DFT results

RbEuS₂ [R3̄m], (112̄0) surface plane, 8.3 Å thick film / HISS / computed energy gap 1.75 eV
VCr [Imma], (001) surface plane, 8.3 Å thick film / r2SCAN meta-GGA / work function φ 4.98 eV